Crystal	Case	Method	Remark	Result
H₂ interstitial in amorphous In-Ga oxide with a cation ratio of In:Ga = 1:2	mean over sites beside voids	HSE06 + transition-state theory with r²SCAN prefactors	a learned potential made the glass; not checked against measurements	common logarithm of the H₂ → M–H + hydroxyl hop rate per second over the lowest barrier, q = 0, 100 °C 3.5; common logarithm of the H₂ → M–H + hydroxyl hop rate per second over the lowest barrier, q = 0, 250 °C 6.0; common logarithm of the H₂ → M–H + hydroxyl hop rate per second over the lowest barrier, q = 0, 400 °C 7.4
H_i in a-In-Ga-Zn-O (In:Ga:Zn = 3:1:2)	mean over sites	HSE06 (relaxed in HSE06) + transition-state theory with r²SCAN prefactors	a learned potential made the glass; not checked against measurements; in r2SCAN it would probably ionise first at some sites	lg(k/s⁻¹) for the lowest-barrier H jump from metal to metal at 100 °C in charge state -1 2.1; lg(k/s⁻¹) for the lowest-barrier H jump from metal to metal at 250 °C in charge state -1 5.2; lg(k/s⁻¹) for the lowest-barrier H jump from metal to metal at 400 °C in charge state -1 7.0
interstitial H₂ molecule in amorphous In-Ga-Zn oxide (In:Ga:Zn = 1:4:1)	mean over sites beside voids	DD-PBE0 + transition-state theory with r²SCAN prefactors	a learned potential made the glass; not checked against measurements	common logarithm of the H₂ → M–H + hydroxyl hop rate per second over the lowest barrier, q = 0, 100 °C 1.6; common logarithm of the H₂ → M–H + hydroxyl hop rate per second over the lowest barrier, q = 0, 250 °C 4.6; common logarithm of the H₂ → M–H + hydroxyl hop rate per second over the lowest barrier, q = 0, 400 °C 6.2
V_O containing one H in amorphous In_1Ga_1Zn_2O_x	mean over sites	HISS + transition-state theory with r²SCAN prefactors	a learned potential made the glass; not checked against measurements	lg(k/s⁻¹) for the lowest-barrier H jump from metal to metal at 100 °C in charge state +1 -12.3; lg(k/s⁻¹) for the lowest-barrier H jump from metal to metal at 250 °C in charge state +1 -5.0; lg(k/s⁻¹) for the lowest-barrier H jump from metal to metal at 400 °C in charge state +1 -0.9
V_O defect in amorphous Ga-Zn oxide, Ga/Zn = 1/1	mean over sites	HSE06 (relaxed in HSE06) + transition-state theory with r²SCAN prefactors	a learned potential made the glass; not checked against measurements	common logarithm of the vacancy jump frequency in s⁻¹ over the lowest barrier, charge state +2, at 100 °C 2.5; common logarithm of the vacancy jump frequency in s⁻¹ over the lowest barrier, charge state +2, at 250 °C 5.5; common logarithm of the vacancy jump frequency in s⁻¹ over the lowest barrier, charge state +2, at 400 °C 7.2
H₂ interstitial in amorphous In-Zn oxide with a cation ratio of In:Zn = 1:1	mean over sites beside voids	DD-PBE0 + transition-state theory with r²SCAN prefactors	a learned potential made the glass; not checked against measurements	common logarithm of the H₂ → M–H + hydroxyl hop rate per second over the lowest barrier, q = 0, 100 °C 7.3; common logarithm of the H₂ → M–H + hydroxyl hop rate per second over the lowest barrier, q = 0, 250 °C 8.6; common logarithm of the H₂ → M–H + hydroxyl hop rate per second over the lowest barrier, q = 0, 400 °C 9.4
interstitial H₂ molecule in amorphous In-Ga-Zn oxide (In:Ga:Zn = 4:1:1)	mean over sites beside voids	DD-PBE0 + transition-state theory with r²SCAN prefactors	a learned potential made the glass; not checked against measurements	log₁₀(k/s⁻¹) of the lowest-barrier H₂ migration hop at 100 °C, q = 0 -1.0; log₁₀(k/s⁻¹) of the lowest-barrier H₂ migration hop at 250 °C, q = 0 2.8; log₁₀(k/s⁻¹) of the lowest-barrier H₂ migration hop at 400 °C, q = 0 4.9
V_O defect in amorphous In-Zn oxide, In/Zn = 1/5	mean over sites	DD-PBE0 + transition-state theory with r²SCAN prefactors	a learned potential made the glass; not checked against measurements; only 5 of 24 sites gave a value; in r2SCAN it would probably ionise first at most sites; a larger cell would probably lower r2SCAN's barrier at most sites	common logarithm of the vacancy jump frequency in s⁻¹ over the lowest barrier, charge state 0, at 100 °C -4.3; common logarithm of the vacancy jump frequency in s⁻¹ over the lowest barrier, charge state 0, at 250 °C 0.9; common logarithm of the vacancy jump frequency in s⁻¹ over the lowest barrier, charge state 0, at 400 °C 3.7
interstitial H in amorphous InGaZnO4 of low density (5.53 g/cm³)	mean over sites	HISS + transition-state theory with r²SCAN prefactors	a learned potential made the glass; not checked against measurements	log10 k_hop(100 °C) in s⁻¹, minimum-E_a H⁺ transfer to a neighbouring O, defect charge +1 4.2; log10 k_hop(250 °C) in s⁻¹, minimum-E_a H⁺ transfer to a neighbouring O, defect charge +1 6.6; log10 k_hop(400 °C) in s⁻¹, minimum-E_a H⁺ transfer to a neighbouring O, defect charge +1 7.9
O vacancy occupied by two H in amorphous In-Ga-Zn oxide with In:Ga:Zn = 5:1:6	mean over sites	DD-PBE0 + transition-state theory with r²SCAN prefactors	a learned potential made the glass; not checked against measurements; a larger cell would probably lower r2SCAN's barrier at some sites	log10 of the rate per second for two metal-bound H converting to H₂, lowest-barrier path, charge 0, at 100 °C -5.8; log10 of the rate per second for two metal-bound H converting to H₂, lowest-barrier path, charge 0, at 250 °C -0.3; log10 of the rate per second for two metal-bound H converting to H₂, lowest-barrier path, charge 0, at 400 °C 2.8
O vacancy occupied by two H in amorphous In-Ga-Zn oxide with In:Ga:Zn = 10:1:1	mean over sites	DD-PBE0 + transition-state theory with r²SCAN prefactors	a learned potential made the glass; not checked against measurements; in r2SCAN it would probably ionise first at some sites	lg(k/s⁻¹) for the lowest-barrier H jump from metal to metal at 100 °C in charge state 0 -0.2; lg(k/s⁻¹) for the lowest-barrier H jump from metal to metal at 250 °C in charge state 0 3.5; lg(k/s⁻¹) for the lowest-barrier H jump from metal to metal at 400 °C in charge state 0 5.6
oxygen vacancy in amorphous In–Ga–Zn–O (In:Ga:Zn = 1:3:2)	mean over sites	HSE06 (relaxed in HSE06) + transition-state theory with r²SCAN prefactors	a learned potential made the glass; not checked against measurements	common logarithm of the vacancy jump frequency in s⁻¹ over the lowest barrier, charge state +2, at 100 °C 4.4; common logarithm of the vacancy jump frequency in s⁻¹ over the lowest barrier, charge state +2, at 250 °C 6.9; common logarithm of the vacancy jump frequency in s⁻¹ over the lowest barrier, charge state +2, at 400 °C 8.2